Calculated properties

When the Y-Ca pair (Y_Al–Ca_Al) in AlN (charge +1, spin 1, about Cs symmetry, nucleus: Al with 4 N at 1.85 to 1.95 Å, 1.95 Å from the atom with the most spin, mean of 2 alike) is calculated with DD-PBE0 on HSE06 geometries (remark: the isotropic part lacks core polarization), the ²⁷Al Fermi contact coupling A_iso is -10.5 MHz and the axial part b of the aluminum-27 hyperfine interaction (A∥ = A_iso + 2b) is 0.46 MHz.